Computed values

Crystal; Symmetry; Case; Method; Remark; Result
a single Co adatom on Rh(111) with a quarter monolayer of Cl; -; -; RPBE; "the same calculation in r2SCAN+rVV10 missed its lab check on metal adatoms; the added element's arrangement is assumed"; adsorption energy relative to the free atom (negative = bound) -3.582 eV
shorted capacitor of polar (Pca21) ZrO2 (001) on Ti-ended TiN(111) and under Mo(110); -; 8 cation planes thick, rock-salt TiN and bcc Mo strained to fit the film, abrupt single-domain model, polarization counted from cubic fluorite, polarized toward the top interface, planes counted from the interface that the polarization points away from; r2SCAN+rVV10; not checked against measurements; "cation ⟨q_Bader⟩ in cation layer 1 2.25 e; cation ⟨q_Bader⟩ in cation layer 2 2.67 e; cation ⟨q_Bader⟩ in cation layer 3 2.68 e; cation ⟨q_Bader⟩ in cation layer 4 2.68 e; cation ⟨q_Bader⟩ in cation layer 5 2.68 e; cation ⟨q_Bader⟩ in cation layer 6 2.68 e"
5-atom Mn cluster on bare CoSi2(111), ending in a Si-Co-Si trilayer; -; prior to any reaction with the substrate; RPBE; "the same calculation in r2SCAN+rVV10 missed its lab check; the heaped form may be barely stable, or a saddle; the flat form isn't level"; E(heaped or upright) − E(flat-lying) 2.16 eV
Ru; P63/mmc; Cl-H pair (Cl off-centre on a vacant Ru site and interstitial H), 96-site cell, pair separation 2.13 Å, no common host neighbours, Cl with 3 and H with 3 Ru neighbours; r2SCAN; -; "relaxation volume difference ΔΩ_rel (pair minus sum of isolated defects) 0.6 Å^3; largest displacement among the host lattice atoms 0.11 angstrom; Cl Bader charge -0.46 e; shortest chlorine-ruthenium distance 2.26 angstrom; Cl off-site displacement 0.65 angstrom; H Bader charge -0.20 e"
the reaction Ni(dmap)2(g) + Si2H6(g) → Ni(s) + 2 SiH3OCH(CH2N(CH3)2)(CH3)(g); -; dmap: 1-dimethylamino-2-propoxide; rev-vdW-DF2; this method missed its lab check, putting depositions too far uphill; "reaction energy without zero-point or thermal corrections -2.27 eV; ΔG at 200 °C with each gas at 1 bar -2.43 eV; ΔG at 300 °C with each gas at 1 bar -2.47 eV; ΔG at 400 °C with each gas at 1 bar -2.51 eV"
amorphous Ga-Zn oxide (Ga:Zn = 5:1); -; "O atom (neighbours Ga at 1.80 Å (which has 4 O), Ga at 1.81 Å (4 O); 3.35 Å from the defect) at an O vacancy (charge 0; the missing O was bonded to 3 Ga; nearest metals Ga at 1.5 Å, Ga at 1.7 Å, Ga at 2.4 Å, Ga at 3.1 Å and Ga at 3.4 Å), 1 eV broadening, energy scale calibrated to ZnO's measured peak"; r2SCAN with half a core hole; "such values missed their lab check; a learned potential made the glass"; "O K-edge absorption onset at a cross section of 0.25 Mb 531.93 eV; centre of gravity of the oxygen K-edge X-ray absorption spectrum over 528–548 eV 538.60 eV; O K-edge NEXAFS peak position (1st of 2) 535.8 eV; energy of the 2nd of 2 maxima in the oxygen K-edge X-ray absorption spectrum 538.1 eV"
monoclinic O2Zr; -; As_O center, on O bonded to 4 Zr at 2.21 Å on average, magnetization 0 μB per cell at charge +5 and 1 μB per cell at charge +4, not the lowest-energy form at charge +5; DD-r2SCAN + one-dimensional multiphonon theory with HSE06 coupling; "it has rearranged away from the named sites; one charge is never the lowest (negative U); an unsure charge correction; the carrier changes its orbital on the way; the host also self-traps holes; the repulsion is overstated; such values missed their lab check badly, and real capture can be far faster"; direct multiphonon hole capture cross-section at 300 K, charge state +4 2.3e-23 cm²
the aqueous cleavage of the Si-N bond of Si(OH)3-NHSiF3 (a cluster model of silicon nitride) by water (helped by H3PO4); -; 3 further explicit waters, etchant at 1 mol/L, associative path; LC-ωPBE-D3(BJ)/SMD//B3LYP-D4; "this method missed its lab check; the change with temperature is unreliable; ωB97M-V's Si-N barriers are far below those from measured etch rates"; "log10 of the reaction rate per bond in 1/s from the Eyring equation at 80 °C with 1 M etchant 0.2; log10 of the reaction rate per bond in 1/s from the Eyring equation at 160 °C with 1 M etchant 0.4"
clean 4H-SiC (11-20); -; "C atom (bonded to H and 2 C, and to Si of the surface; one of 2 alike) of intact adsorbed aniline, areal coverage of 0.93 per square nanometer"; r2SCAN ΔSCF on r2SCAN+rVV10 geometries; -; "binding energy Eb of the carbon 1s level with respect to the vacuum level of the surface without adsorbates (calibrated to one measured line) 289.42 eV; C 1s binding energy shift relative to the substrate peak 1.62 eV; C 1s CLS in the initial-state approximation, relative to the substrate peak 0.84 eV; final-state component of the C 1s CLS (referenced to the substrate line) 0.78 eV"
HfO2 (polar orthorhombic, No. 29) doped with Al and Mo on 6.25% and 3.12% of the cation sites respectively; -; cell relaxed to zero stress, single Hf29Al2MoO64 SQS, all units switched together via the tetragonal structure; HSE06 on r2SCAN+rVV10 geometries; the tetragonal structure is distorted; calculated E_gap (at the transition state) 3.43 eV
Si–O bond cleavage in Si(OH)3-OSi(OH)3 (a cluster model of SiO2) by H3PO4 in aqueous solution; -; with 4 extra explicit water molecules and 1 M etchant, via an associative route; ωB97M-V/SMD//B3LYP-D4; this method missed its lab check; "Gibbs free energy of association of the separated reactants into the reactant complex at 25 °C 14.8 kJ mol⁻¹; first transition-state free energy with respect to infinitely separated reactants (silicon–oxygen bond formation and hydrogen transfer, 25 °C) 59.2 kJ mol⁻¹; G(adduct intermediate) − G(separated reactants) at 25 °C 28.8 kJ mol⁻¹; relative Gibbs energy of TS2 at 25 °C (Si-O cleavage and 4 H transfers, separated reactants set to zero) 75.0 kJ mol⁻¹; free energy of the product complex with respect to the isolated reactants at 25 °C 15.5 kJ mol⁻¹"
vacuum-separated Hf0.5Zr0.5O2 (100) slab containing 6 cation planes and constructed from the antipolar orthorhombic structure (space group Pbca); -; Miller indices referred to a 10.0 × 5.2 × 5.1 Å cell, alternating Hf and Zr planes, 2 O replaced by NH per 27 Å² cell on each surface; HSE06 on r2SCAN+rVV10 geometries; "not checked against measurements; the bare film is only metastable; sensitive to the arrangement of H"; shift in bulk-based ionization potential from the bare-slab value (averaged over both surfaces) -1.61 eV
zinc-blende GaP; F-43m; N on P's site next to Si on Ga's site, charge 0, spin 1/2, about Cs symmetry, nucleus: N with 1 Si at 1.83 Å and 3 Ga at 2.12 to 2.14 Å, part of the defect, 1.83 Å from the atom with the most spin; HSE06; probably depends on the cell's size; "¹⁴N isotropic hyperfine coupling constant 217 MHz; dipolar hyperfine coupling T of ¹⁴N (A∥ = A_iso + 2T) 0.33 MHz; quadrupolar coupling constant CQ for nitrogen-14 0.58 MHz; electric field gradient asymmetry parameter 0.25; atomic spin population (Voronoi partitioning) 0.081 electrons; local s-channel spin population (PAW-sphere projection) 0.064 electrons"
SiMe4 adsorbed on amorphous Al2O3 with 7.2 F per nm²; -; molecular adsorption, coverage 0.90 nm⁻²; r2SCAN+rVV10; "not checked against measurements; one small patch, and a learned potential made the glass; the surface is metastable, as it has a lower form"; E_slab+ads − E_slab − E_ads,free -0.59 eV
bimolecular gas-phase abstraction step CH3 + Sn(CH3)4 → CH4 + Sn(CH2)(CH3)3; -; -; transition-state theory with Eckart tunneling on CCSD(T)//ωB97X-D3(BJ); "this method's rates of abstraction were about tenfold off measurements; its basis overbinds saddles with such heavy atoms, so the barrier is probably too low"; "log10 k at 100 °C (high-pressure limit, k in cm³ molecule⁻¹ s⁻¹) -18.4; log10 k at 200 °C (high-pressure limit, k in cm³ molecule⁻¹ s⁻¹) -17.2; log10 k at 300 °C (high-pressure limit, k in cm³ molecule⁻¹ s⁻¹) -16.3; log10 k at 400 °C (high-pressure limit, k in cm³ molecule⁻¹ s⁻¹) -15.6"
rock-salt MgO; -; Ga_Mg-Sc_Mg, charge +1, spin 1/2, about C2v symmetry, nucleus: O with 5 Mg at 2.07 to 2.13 Å and 1 Ga at 2.17 Å, 2.17 Å from the atom with the most spin, mean of 2 alike; DD-PBE0 on HSE06 geometries; this charge is never the stable one; "¹⁷O Fermi contact term -121 MHz; ¹⁷O anisotropic hfi parameter (A∥ − a)/2 -12.2 MHz; ¹⁷O quadrupole coupling constant -1.14 MHz; atomic spin population (Voronoi partitioning) 0.083 electrons"
ZrSiO4; I41/amd; La on Zr's site next to interstitial H, charge +2, spin 1, about C1 symmetry, nucleus: O with 1 Si at 1.66 Å and 2 Zr at 2.23 to 2.31 Å, 7.93 Å from the atom with the most spin; PBEsol on HSE06 geometries; the defect's images may have set the spin's place; "¹⁷O Fermi contact term -18.9 MHz; ¹⁷O anisotropic hfi parameter (A∥ − a)/2 -28.4 MHz; ¹⁷O quadrupole coupling constant -3.87 MHz; atomic spin population (Voronoi partitioning) 0.358 electrons"
bilayer of GaSe-type GaInSe2 (Se-Ga-In-Se from the bottom) in AbbA CaaC stacking; -; site letters run upward through the stack, cations lowercase and anions uppercase; rev-vdW-DF2; "not checked against measurements; sensitive to the choice of valence shells"; "E_rel (reference: AbbA BccB stacking) 4.41 meV per unit cell; distance from the top atomic plane of the lower layer to the bottom atomic plane of the upper layer 3.122 angstrom"
monoclinic HfO2; -; Sc_Hf-Sn_Hf, charge 0, spin 1/2, about C1 symmetry, nucleus: Sc with 7 O at 2.05 to 2.34 Å, part of the defect, 2.19 Å from the atom with the most spin; PBEsol on HSE06 geometries; transition-metal guests' couplings missed their lab check; "isotropic component of the ⁴⁵Sc hyperfine interaction -8.31 MHz; axial anisotropic part b of the scandium-45 hyperfine tensor (A∥ = a + 2b) -0.24 MHz"
Al3Nb; I4/mmm; dissolved Hf, Δμi ≤ 0 and vacancy E_f ≥ 0 as the only bounds on the rich limits, no limits from other compounds; RPBE on r2SCAN geometries; "the same calculation in r2SCAN missed its lab check; this route is in doubt"; "equilibrium activation energy Q for diffusion via Al vacancies in the Nb-rich limit, measured from its lowest-energy site 2.51 eV; activation energy for Al-vacancy-mediated diffusion at equilibrium under Al-rich conditions, referenced to the most stable site 5.26 eV"
reaction IrCp(CO)2* → Ir(cyclo[CCHCHCHCH])(CO)2* + H* on Ir(111) precovered with 5.0 O per nm²; -; surface cell area 1.61 nm²; harmonic transition-state theory on r2SCAN+rVV10//rev-vdW-DF2; "the same calculation in rev-vdW-DF2 missed its lab check on clean surfaces' barriers; an adsorbate's ring lies on the surface, and has nearly left its metal; may be too fast, as any rise to the separated fragments isn't counted"; "log10(k1/s⁻¹), forward step, T = 200 °C 8.8; log10(k1/s⁻¹), forward step, T = 300 °C 9.7; log10(k1/s⁻¹), forward step, T = 400 °C 10.2"
rutile TiO2; P42/mnm; W on Ti's site, charge 0, spin 1, about Cs symmetry, nucleus: Ti with 6 O at 1.93 to 2.00 Å, 3.56 Å from the atom with the most spin; r2SCAN on HSE06 geometries; "hardly checked against measurements for such a metal; the orbital term is left out, and may be large; in a test radical the isotropic part was over 25% off the all-electron value"; ⁴⁷Ti anisotropic hyperfine coupling b (A∥ = a + 2b) -0.01 MHz
the gas-phase abstraction Mo(PhMe)2 + OH → Mo(cyclo[C(CH2)CHCHCHCHCH])(PhMe) + H2O; -; -; r2SCAN-D4//ωB97X-D3(BJ); the same calculation in ωB97M-V missed its lab check on activation energies; enthalpy of activation at 298 K (doublet pathway, from separated reactants) -116.1 kJ mol⁻¹
clean (001) surface of Si0.25Ge0.75, 2×1-reconstructed; -; band of the bend of SiH bonded to two Ge and Si (2 modes per cell) at the reacting site after the step AsH3(g) → AsH2* + H* (at the two atoms of one dimer (bare Si and bare Si)), cell area 2.5 nm²; PBEsol; the product may have lower forms; intensity-weighted mean harmonic frequency 578 1/cm
hexagonal GaN; -; Li_Ga-Li_i, charge +1, spin 1, about Cs symmetry, nucleus: Ga with 4 N at 1.91 to 1.98 Å and 1 Li at 2.63 Å, 1.98 Å from the atom with the most spin, mean of 2 alike; PBEsol on HSE06 geometries; -; "⁶⁹Ga nuclear quadrupole coupling eQV_zz/h 14.6 MHz; atomic spin population (Voronoi partitioning) 0.000 electrons"
(101) surface of α-cristobalite SiO2 with NH2 at a coverage of 4.9 nm⁻²; -; "Cl atom (bonded to Hf; one of 4 alike) of intact adsorbed HfCl4, areal coverage of 0.61 per square nanometer"; r2SCAN ΔSCF on r2SCAN+rVV10 geometries; "its lab check passed, but had no case like this; one of several forms of this termination; the surface is metastable, as it has a lower form"; binding energy Eb of the chlorine 2p3/2 level with respect to the vacuum level of the surface without adsorbates (calibrated to one measured line) 203.07 eV
InGaZnO4 quenched into the amorphous state at 3 K ps⁻¹; -; "O atom (bonded to 2 In and 2 Zn; 2.75 Å from the defect) at an O vacancy with one H 2.2 Å away (charge -1; as H on metal; the missing O was bonded to 1 In, 1 Ga and 2 Zn; the metals nearest to the vacant site are Ga at 1.7 Å, Zn at 1.8 Å, Zn at 2.3 Å, In at 2.4 Å and Zn at 2.9 Å)"; HSE06 on r2SCAN geometries; "such values missed their lab check; a learned potential made the glass; metals trap two of the electrons, and in HSE06 such forms are almost never as stable as charge +1; the sign means little, as η is near 1"; ¹⁷O NMR quadrupolar coupling parameter C_Q -2.00 MHz
elementary step SiH2Cl2* → SiHCl2* + H* on the Cl-precovered (8.9 per nm²) Si-terminated IrSi(011) surface, axes b < a < c; -; surface cell area 1.57 nm²; rev-vdW-DF2; "this method missed its lab check on clean surfaces' barriers; the layer rearranges into a higher form than its reference, and a lower one may exist; an adsorbed state may be short-lived"; reverse Ea relative to isolated adsorbed products 1.59 eV
oxygen interstitial near the interface between orthorhombic Hf0.5Zr0.5O2(100) and amorphous Al2O3; -; 4.7 Å into the orthorhombic Hf0.5Zr0.5O2 from interface 2, bonded to 1 Hf + 2 Zr at charge 0, bonded to 2 Hf + 2 Zr at charge -2; HSE06; "one site in one model; shallow levels aren't counted; the defect moves or rebonds away from this site; its depth differs with its charge"; "thermodynamically stable charge state at EF = E_VBM of orthorhombic Hf0.5Zr0.5O2 0.00 e; q_stable at EF = E_CBM of orthorhombic Hf0.5Zr0.5O2 -2 e"
AlP (F-43m) with 6.25% of the Al atoms replaced by Ge (1.5×10²¹ cm⁻³); -; neutral dopants in a periodic supercell, undoped r2SCAN lattice parameters, without SOC; HSE06 on r2SCAN geometries; not checked against measurements; "doping-induced valence band edge shift (aligned at the host cores) -0.047 eV; valence-band-edge spectral weight after doping 99 %; Ge contribution to the valence band maximum 1.1 %; conduction-band shift ΔEc relative to the undoped crystal, aligned at the host cores -0.073 eV; CBM spectral weight 99 %; atom-projected weight of Ge at the conduction band edge EC 6.0 %"
transition state of the gas-phase insertion TiCpCl3 + SiF2 → Ti(SiClF2)CpCl2; -; singlet reaction channel; ωB97X-D3(BJ); -; "modulus of the imaginary frequency ω‡ 118 1/cm; Hirshfeld group charge Q of the atoms originating from the first reactant 0.14 e"
diamond cubic Si; Fd-3m; Ge on Si's site next to Te on Si's site, charge +1, spin 1/2, about C3v symmetry, nucleus: Si with 3 Si at 2.33 to 2.34 Å and 1 Te at 2.64 Å, 4.39 Å from the atom with the most spin, mean of 3 alike; PBEsol on HSE06 geometries; "probably depends on the cell's size; sensitive to the k-mesh"; atomic spin population (Voronoi partitioning) 0.068 electrons